formula	space group	system	theory	remark	result	experiment
Ag4InBi3Sb4	Pm	-	optB88-vdW	-	enthalpy of formation 0.1 eV per atom	-
PtTe5	Cmmm	at 1.5 GPa	LDA (VWN)	-	density of electronic states g(E) within roughly 0.2 eV on either side of the Fermi level 0.336 states/eV per atom	-
iron diantimonide	Pnnm	-	DFT-r2SCAN	doubtful: the gap is so narrow that the bands may be crossed or inverted	theoretical E_gap 0.1 eV	band gap = 0.05 eV
CGeSi	C2/m	-	SOGGA	-	density of electronic states g(E) within roughly 0.2 eV on either side of the Fermi level 0.079 states/eV per atom	-
TiAgZnAl	F-43m	-	DFT-r2SCAN	-	enthalpy of formation -0.1 eV per atom	-
Li5NCl2	R-3m	-	DFT-HSE06	-	theoretical E_gap 3.1 eV	-
TiMoRu6	P4/mmm	-	PET-OMAD-S (machine-learned potential)	-	c44 152.5 GPa; Hill-averaged Poisson ratio 0.308; polycrystalline longitudinal elastic wave velocity v_l 6.181 km/s; shear sound speed (polycrystalline) 3.253 km/s; Debye temperature from elastic constants 451.6 K	-
CuAlSn	F-43m	-	DFT-PBEsol	-	lowest optical phonon frequency at Γ (imaginary shown as negative) 179.4 1/cm; electron-phonon coupling parameter 0.318; electronic mean free path at T = 300 K 15.87 nm	-
HfZrTiSe6	P312	at 0.5 GPa	r2SCAN+D3(BJ)	-	ΔV/V -1.536 %	-
Mn3Co4Ge	I4/mmm	+0.8% biaxial strain in the (100) plane	DFT-HSE06	-	density of electronic states g(E) within roughly 0.2 eV on either side of the Fermi level 0.396 states/eV per atom; spin polarization near E_F -31.90 %; largest local magnetic moment (spin contribution) 3.889 μB	-
K4Pb2S2TeSe	Pm	-	DFT-r2SCAN	-	static dielectric constant ε_0 9	-
Sr3Ca3CoCu2Al3	Cm	at 2 GPa	DFT-PBEsol	-	lowest optical phonon frequency at Γ (imaginary shown as negative) 64.12 1/cm	-
In3Ga2P3Bi2	R3m	-	DFT-r2SCAN	-	average volume per atom 28 Å^3/atom	-
Li3CuCl4	R3m	-	DFT-PBEsol	-	electron effective mass m* 0.43 m_0	-
In2AlNAs2	P3m1	-	SevenNet-l3i5 (machine-learned potential)	-	enthalpy of formation -0.2 eV per atom	-
CsKRb2Mg4P4	I4mm	+2% biaxial strain in the (100) plane, other dimensions held	DFT (LDA)	-	theoretical E_g^dir 1.166 eV	-